Computed values

When the reaction O-H* + VCl4 → O-VCl3* + HCl (first ligand exchange) on α-cristobalite SiO₂(101) terminated by 4.9 non-geminal single silanol groups per nm² (1.63 nm² cell) is calculated with r2SCAN+rVV10, the TS distance between the H and Cl atoms that become bonded is 1.65 angstrom, the TS distance between the V and O atoms that become bonded is 1.89 angstrom, the R(O-H) in the transition-state geometry, bond broken is 1.12 angstrom, the R(V-Cl) in the transition-state geometry, bond broken is 3.09 angstrom and the lower bound on the imaginary frequency of the transition state is 82 1/cm.

When an isolated Ti adatom at the A-type step (square microfacet) of Pt(111) is calculated with RPBE (remark: the same calculation in r2SCAN+rVV10 missed its lab check on barriers), the migration barrier on the upper terrace, by hopping is 0.196 eV, the hopping activation energy along the base of the step is 0.796 eV, the Ea for step descent by hopping (initial state at the upper step edge) is 0.797 eV, the ΔEES for the hopping mechanism, ETS(descent) − ETS(terrace) is 0.630 eV, the step-down diffusion barrier via atomic exchange, relative to the upper-edge site is 0.090 eV and the saddle-point energy for step descent by exchange relative to the terrace-diffusion saddle point is -0.077 eV.

When solid Os(C7H10)(C6H6) (C7H10 has SMILES CC1=CCCC=C1) (molecular crystal, space group P212121, 4 formula units per primitive cell, hypothetical packing copied from the Ru analogue) is calculated with PBE0-D4//rev-vdW-DF2 (remark: the same calculation in rev-vdW-DF2 missed its lab check on differences between like compounds; melting and decomposition are ignored; this method overstates metal-organics' vapor pressures, on average over tenfold), the log₁₀(P_sat/Pa) at 25 °C is 0.7, the log₁₀(P_sat/Pa) at 50 °C is 1.9, the log₁₀(P_sat/Pa) at 100 °C is 3.7, the log₁₀(P_sat/Pa) at 150 °C is 5.2 and the temperature giving 1 Torr saturation vapor pressure over the solid is 329 K.

When the reaction O-H* + O-AlMe(OiPr)* → (O)2Al(OiPr)* + CH4 (later ligand exchange; following O-H* + AlMe2(OiPr) → O-AlMe(OiPr)* + CH4; the grafted Al is bonded to one O and one OH of the surface) on hydroxylated α-Al2O3(0001), with 15.3 bridging OH per nm² (1.37 nm² cell) is calculated with HSE06-D3(BJ)//r2SCAN+rVV10 (remark: not checked against measurements), the overall reaction energy to separated products, best site found is -1.30 eV.

We ran transition-state theory with Eckart tunneling on CCSD(T)//ωB97X-D3(BJ) on the gas-phase formation of Sn(NH₂)₂Cl₂ and HCl from Sn(NH₂)Cl₃ and NH₃ by protonolysis (remark: the same calculation in ωB97M-V missed its lab check on rates; its basis overbinds saddles with such heavy atoms, so the barrier is probably too low) and found that its log10 k_HPL at 100 °C (k in cm³/molecule/s) is -20.4, its log10 k_HPL at 200 °C (k in cm³/molecule/s) is -19.0, its log10 k_HPL at 300 °C (k in cm³/molecule/s) is -18.0 and its log10 k_HPL at 400 °C (k in cm³/molecule/s) is -17.3.

We ran harmonic transition-state theory on RPBE//rev-vdW-DF2 on MoCl₄(ads) → MoCl₃(ads) + Cl(ads) on Mo(321) at an O precoverage of 10.8 nm⁻² (1.11 nm² cell) (remark: the layer rearranges into a higher form than its reference, and a lower one may exist; it may split as it lands; may be too fast, as any rise to the separated fragments isn't counted) and found that its decadic logarithm of the forward rate coefficient in s⁻¹ at 200 °C is 9.1, its decadic logarithm of the forward rate coefficient in s⁻¹ at 300 °C is 9.7 and its decadic logarithm of the forward rate coefficient in s⁻¹ at 400 °C is 10.2.

We ran LDA on an anatase-phase TiO₂/SnO₂ superlattice with (001) interfaces (2 and 1 cation planes in turn, stress-free, space group I41/amd, the ideal anatase cell's axes a ≤ b) (remark: not checked against measurements) and found that its unit-cell dimension a is 3.789 angstrom, its b-axis length is 3.789 angstrom, its lattice parameter c is 9.952 angstrom and its volume per f.u. is 35.72 Å³.

We ran HSE06-D3(BJ) on r2SCAN+rVV10 geometries on one O₂ molecule on free-standing graphene with an N_4V_2 defect (a divacancy whose 4 rim atoms are N) (in its physisorption well) (remark: the molecule can also react with the sheet) and found that its total magnetic moment μ_tot (spin contribution) is 2 μ_B.

When Bi on Si's site next to Pt on Si's site in diamond cubic Si (space group Fd-3m) (charge 0, spin 1/2, about Cs symmetry, nucleus: Si with 3 Si at 2.34 Å and 1 Bi at 2.62 Å, 4.34 Å from the atom with the most spin, mean of 2 alike) is calculated with PBEsol on HSE06 geometries (remark: the ground state is unsure; the isotropic part lacks core polarization), the ²⁹Si a_iso is -9.93 MHz and the axial component b of the ²⁹Si hyperfine tensor (A∥ = a + 2b) is -4.99 MHz.

When O-exchanged, initially bare NbN(100) (7.7 N nm⁻² replaced) (0.78 nm² cell) is calculated with r2SCAN+rVV10 (remark: a rebuilt layer, which a real surface needn't reach; from a provisional projection), the O-Nb ICOHP (avg.), added O attached to 2 Nb is -6.19 eV and the mean ICOBI per O–Nb bond, added O with 2 Nb neighbors is 0.88.

We ran HISS on near-interface trivalent silicon (two Si back bonds, one O back bond), Al₂O₃ on Si(001) (0.6 Å into the Si from interface 1, the upper (001) face of Si against Al2O3, total charge 0, reaction: among the atoms of Si-H + HCl, a step that breaks Si-H and O-H and forms Si-Cl, Al-O and H-H) (remark: one path at one site in one model; not checked against measurements) and found that its relative energy of the initial configuration (zero: neutral passivated defect alone + gaseous HCl) is 0.06 eV.

When the aqueous equilibrium C4H5O5⁻ ⇌ C4H4O5²⁻ + H⁺ (ligand, in any protonation state: L-malate) is calculated with ωB97M-V/SMD//B3LYP-D4 with no outer waters and a literature proton hydration energy (remark: this method missed its lab check; the method's mean absolute error on like measurements is 3.0 log units), the acid dissociation constant (pKa) at 25 °C is 6.6 and the standard-state reaction Gibbs free energy (25 °C) is 37.7 kJ mol⁻¹.

When the complex formed by a nitrogen interstitial and gallium-site manganese in GaN (charge -1, spin 2, about Cs symmetry, nucleus: Ga with 5 N at 1.93 to 2.03 Å, 3.16 Å from the atom with the most spin) is calculated with PBEsol on HSE06 geometries (remark: the isotropic part lacks core polarization), the ⁶⁹Ga isotropic hyperfine coupling is 22.7 MHz and the Ga-69 dipolar hyperfine constant A_dip (A∥ = A_iso + 2A_dip) is 1.42 MHz.

We ran BEEF-vdW on rev-vdW-DF2 geometries on an ordered monolayer of the amine C8H19N (R-NH2 → RNH2*, R = octyl) on unmodified nickel (111) (5.5 molecules per nm², 2 per cell) (remark: not checked against measurements; uncertain by about 0.2 μB; not every molecule is bonded to the surface) and found that its change in the ferromagnetic slab's spin magnetic moment on monolayer formation is -0.1 μB per molecule.

We ran r2SCAN on bulk InSb (F-43m) in which 3.12% of the antimony sites are occupied by silicon (impurity density 4.5×10²⁰ cm⁻³) (periodic array of neutral dopants, at the undoped r2SCAN+rVV10 lattice, no spin-orbit coupling) (remark: not checked against measurements) and found that its VBM position above EF is 0.197 eV and its distance of the Fermi level below the bottom of the conduction band is 0.305 eV.

We ran r2SCAN+rVV10 on the etch step (*C)2SiH2 + H(g) → (*C)SiH2• + *CH (H• breaking the Si-C back bond, from the C side; once the site has reacted with 1 H2) on 4H-SiC(0001), with one H on each top Si atom (0.98 nm² cell) (remark: not checked against measurements; on the hexagonally stacked one of this polytype's two terraces) and found that its reaction energy at the most favourable site found (product relative to separated reactants) is -0.60 eV.

We ran HISS on an O vacancy near the interface of HfO2/SiO2 on Si(001) (model 2) (2.8 Å into the amorphous SiO2 from interface 3, the second interface of SiO2 with HfO2, at a site bonded to 2 Si) (remark: one site in one model; one charge is only metastable; the carrier is trapped on other atoms nearby; its rebonding leaves an atom further out short of a bond; the defect moves or rebonds away from this site; not converged with the cell's size; the same calculation in HSE06 missed its lab check) and found that its E(+1/0) − EV, with EV of Si is -1.77 eV.

When the aqueous reaction in which H₂SO₅ oxidizes the silicon–silicon bond of SiF₂-Si on an edge of the hydrogen-capped ten-silicon cage representing the silicon (100) face (3 further explicit waters, etchant at 1 mol/L, its parts already together, multistep oxidation) is calculated with B3LYP-D4/C-PCM (remark: this method missed its lab check), the free energy rise between the two structures that determine the ωB97M-V barrier (25 °C) is 74.3 kJ mol⁻¹.

When Re on W's site in amorphous W36Si14N50 (mean over sites) is calculated with RPBE on r2SCAN geometries (remark: not checked against measurements; a learned potential made the glass), the substitutional formation energy referenced to bulk Re and bulk W is 0.28 eV.

We ran r2SCAN on a Zn atom (bonded to 4 O; 3.79 Å from the defect) at an O vacancy with one H 2.5 Å away (charge -1; as H on metal; the missing O was bonded to 3 In; the metals nearest to the vacant site are In at 1.9 Å, In at 2.2 Å, In at 2.4 Å, In at 2.5 Å and Ga at 3.6 Å) in amorphous In-Ga-Zn oxide (In:Ga:Zn = 5:1:6) (remark: such values missed their lab check; a learned potential made the glass; it may ionize in a larger cell; metals trap two of the electrons, and in HSE06 such forms are almost never as stable as charge +1; includes a lasting rearrangement of the glass) and found that its ⁶⁷Zn quadrupole coupling C_Q (eQV_zz/h) is -14.0 MHz and its EFG asymmetry parameter η is 0.65.

We ran PBEsol ΔSCF on r2SCAN+rVV10 geometries on an N atom (bonded to 2 C and Ta, and to Ru of the surface; one of 3 alike) of intact adsorbed Ta(NMe2)5 on Ru(0001) (clean surface) (coverage 0.99 per nm²) (remark: not checked against measurements; at best metastable, as a reacted form is lower) and found that its core-level N 1s binding-energy shift (relative to N bonded to 2 C and Ta in gaseous Ta(NMe2)5, a mean over 5 such atoms, after adding the adsorbate-free surface's work function) is 0.65 eV.

When the complex formed by a hydrogen interstitial and hafnium-site yttrium in hafnon (HfSiO₄) (charge -1, spin 1/2, about C1 symmetry, nucleus: O with 1 Si at 1.64 Å and 2 Hf at 2.12 to 2.28 Å, 2.02 Å from the atom with the most spin) is calculated with HSE06 (remark: this charge is never the stable one), the atomic p spin population ρp (PAW sphere) is 0.063 electrons.

We ran RPBE on r2SCAN geometries on K on W's site in W (space group Im-3m) (remark: not checked against measurements) and found that its dissolution energy of K, referenced to bulk K is 7.70 eV.

When an In atom (bonded to 6 O; 3.97 Å from the defect) at interstitial H (charge -1; as H on metal; nearest metals Zn at 1.7 Å, Zn at 1.8 Å, Zn at 2.8 Å, Zn at 3.0 Å and In at 3.0 Å) in amorphous multicomponent oxide with In, Ga and Zn cations in a mole ratio of 1:1:2 is calculated with HSE06 on r2SCAN geometries (remark: such values missed their lab check, which had only other elements; a learned potential made the glass; usually not the lowest form at this charge), the indium-115 quadrupolar coupling C_Q is 263 MHz.